- clean GaN(10-10), surface Ga atom (bonded to 3 N, and to N of the adsorbate; 0.1 Å below the adsorbate-free surface's top heavy atom; one of 2 alike) beside reacted SiH(NMe2)3 (split into C4H13N2Si (on Ga and N) and C2H6N (on Ga)), θ = 1.01 nm⁻²: HSE06 ΔSCF on r2SCAN+rVV10 geometries (remark: its lab check passed, but had no case like this; other products may be lower) ΔBE(Ga 2p3/2) vs. the substrate peak 0.19 eV
- the reaction Ti(CH3)2Cp2* → Ti(CH2)(CH3)Cp2* + H* on Si-terminated C54-TiSi2(111) precovered with 8.8 Cl per nm², 1.82 nm² cell: r2SCAN+rVV10//rev-vdW-DF2 (remark: the same calculation in rev-vdW-DF2 missed its lab check on clean surfaces' barriers; the barrier may be far too high, as the path may not begin at the reactant's lowest pose; the surface itself rearranges; counts from the reactant's rearranged layer; the top may be too high, as its layer is in a higher form than the reactant's; may include a further rebuilding of the surface; only an estimate, as no saddle converged) TS energy vs. gas-phase reactant 2.36 eV
- monoclinic (P21/c) Hf0.5Zr0.5O2 with Ba on 6.25% of the cation sites and compensating vacancies on 3.12% of the O sites, clamped to the polar phase's (111) plane at 0% biaxial strain, in its own lowest orientation, one quasi-random Hf15Zr15Ba2O62 cell: r2SCAN+rVV10 effective coordination number around O 3.1, average length of bonds to O 2.126 Å
- bixbyite yttria, Ca_Y–N_O center, Q = +2, S = 1, Y site, CN 6, avg. d(Y–O) = 2.28 Å, ~C1: hybrid DFT (HSE06) total spin population on the Ca atoms 0.02 electrons, total spin population on the N atoms 1.32 electrons, total spin population on the O atoms 0.62 electrons, total spin population on the Y atoms 0.04 electrons
- cubic zinc telluride (F-43m), V_Te–V_Zn center, energetically preferred configuration in each charge state: hybrid DFT (HSE06) (remark: not checked against measurements) ΔEf (q = 0) at a hydrostatic volume change ΔV/V0 = -1.5% 8 meV, ΔEf (q = 0) at a hydrostatic volume change ΔV/V0 = +1.5% -24 meV, change in defect formation energy at -2% biaxial strain in the (001) plane, most favorable orientation, charge state 0 -23 meV, change in defect formation energy at +2% biaxial strain in the (001) plane, most favorable orientation, charge state 0 -59 meV, E_form(ε = -1%) − E_form(ε = 0), uniaxial σ ∥ [110], q = 0, lowest-energy orientation -7 meV, E_form(ε = +1%) − E_form(ε = 0), uniaxial σ ∥ [110], q = 0, lowest-energy orientation -18 meV
- clean InN (10-10) facet, reaction N2H4(g) → N2H3* + H* (dissociative adsorption; N2H3 goes to the In atom and H to the N atom) at two bonded surface atoms (bare In and bare N), cell cross-section 1.61 nm² parallel to the surface: HSE06-D3(BJ)//r2SCAN+rVV10 (remark: r2SCAN+rVV10 missed its lab check on barriers) barrier height referenced to the adsorbed state 0.64 eV, relative energy of the transition state (zero = separated reactants) -1.18 eV, activation energy of the reverse reaction 1.63 eV
- interstitial O near the interface of SiO2 on 4H-SiC(1-100), 0.1 Å into the amorphous SiO2 from interface 2, bonded to 1 C + 2 Si at charge +2, bonded to 2 Si at charge -2: HISS (remark: one site in one model; shallow levels aren't counted; its rebonding leaves an atom further out short of a bond; its depth differs with its charge) lowest-formation-energy charge state with the Fermi level at the valence band edge of 4H-SiC 2 e, equilibrium defect charge with EF aligned to the bottom of the conduction band of 4H-SiC -2 e
- clean AlSb (110) facet, reaction Si2H6(g) → SiH3* + SiH3* (dissociative adsorption; SiH3 goes to the Sb atom and SiH3 to the Al atom) at two bonded surface atoms (bare Al and bare Sb), cell cross-section 1.61 nm² parallel to the surface: transition-state theory on r2SCAN+rVV10 (remark: this method missed its lab check on barriers) log10 of the reaction rate per free site in s⁻¹ from the gas at 1 Torr and 400 °C -4.3, log10 of the reaction rate per free site in s⁻¹ from the gas at 1 Torr and 550 °C -3.2, log10 of the reaction rate per free site in s⁻¹ from the gas at 1 Torr and 700 °C -2.3, log10 k (s⁻¹) for barrier crossing from the adsorbed state, 400 °C 2.2, log10 k (s⁻¹) for barrier crossing from the adsorbed state, 550 °C 4.1, log10 k (s⁻¹) for barrier crossing from the adsorbed state, 700 °C 5.5
- loss of one Cl atom from adsorbed AlHCl2 to the surface, forming AlHCl* and Cl*, on Al-terminated Ni2Al3(10-11): optB88-vdW//rev-vdW-DF2 (remark: this method puts whole depositions too far uphill) reaction energy for separately adsorbed reactants and products 0.00 eV
- interstitial O at the Σ5 (310)[001] symmetric tilt grain boundary in bcc Mo, one O atom per 0.31 nm² of boundary, pulled along its normal at 0 K with the lateral lattice held, 52-site bicrystal 5.2 Å across at its narrowest with boundaries 13 Å apart, strain counted from the clean bicrystal's length, tension positive: DFT (r2SCAN) σnn(ε = 0%) -3.2 GPa, σnn(ε = 3%) 8.9 GPa, σnn(ε = 6%) 16.3 GPa, σnn(ε = 9%) 20.8 GPa
- amorphous indium-gallium oxide (1:2 In:Ga), Ga atom (bonded to 5 O at 1.90 to 1.99 Å), non-defective cell, melt-quench realization 6: DFT (r2SCAN) (remark: such values missed their lab check; a learned potential made the glass) gallium-71 quadrupolar coupling C_Q 19.0 MHz, quadrupolar asymmetry parameter ηQ 0.09
- the reaction Pt(CH3)2(cod)(g) + 10 HCOOH(g) → Pt(s) + 20 CO(g) + 19 H2(g), cod: 1,5-cyclooctadiene: RPBE//rev-vdW-DF2 (remark: this method missed its lab check, putting depositions too far uphill) reaction energy without zero-point or thermal corrections 21.76 eV, ΔG_rxn (200 °C, each gas at 1 bar) -1.48 eV, ΔG_rxn (300 °C, each gas at 1 bar) -5.32 eV, ΔG_rxn (400 °C, each gas at 1 bar) -9.20 eV
- amorphous HfO2/monolayer WS2 stack, Hf atom (bonded to 7 O at 2.01 to 2.39 Å; 2.9 Å from the defect's centre; 2.5 Å into the amorphous HfO2 from the interface) at interstitial H (charge +1; 0.5 Å into the amorphous HfO2 from the interface) in a stack: PBEsol ΔSCF on HSE06+D3(BJ) geometries (remark: atoms' shifts narrowly missed their lab check; one small model of the interface; the frozen core made Hf's shifts 21% too large in test molecules) Hf 4f binding energy shift relative to the average inside the defect-free amorphous HfO2 0.40 eV, initial-state term of the Hf 4f XPS chemical shift, measured from the mean peak position within the amorphous HfO2 layer of the model without the defect 0.37 eV, final-state shift ΔEFS(Hf 4f) vs. the mean line inside a-HfO2 without the defect 0.03 eV
- interstitial H near the interface of SiO2 on the polar faces of GaN, 1.5 Å into the amorphous SiO2 from interface 1, the Ga face, (0001), of GaN against SiO2, bonded to 1 O at charge +1, bonded to 1 Ga at charge -1: HISS (remark: one site in one model; a metastable level in HSE06; the H stays a proton, with its electrons on the stack's own atoms; the same calculation in HSE06 missed its lab check) thermodynamic charge transition level ε(+1/0) referenced to the GaN valence band maximum 3.45 eV, thermodynamic charge transition level ε(0/-1) referenced to the GaN valence band maximum 2.50 eV
- product complex of the gas-phase ligand exchange Ir(acac)(cod) + Al(CH3)3 → Ir(CH3)(cod) + Al(acac)(CH3)2, singlet; acac: acetylacetonate, cod: 1,5-cyclooctadiene: ωB97X-D3(BJ) Al–O separation for the bond created by the reaction 1.85 Å, MBO of the Al–O bond that forms in the reaction 1.38
- RuH2(PF3)4* dissociation to RuH(PF3)4* + H* on the (100) face of Al-terminated RuAl carrying 2.5 CH3 per nm², 1.61 nm² of surface per periodic cell: RPBE//rev-vdW-DF2 (remark: any barrier to entering the layer is left out; only an estimate, as no saddle converged) TS energy vs. gas-phase reactant 0.95 eV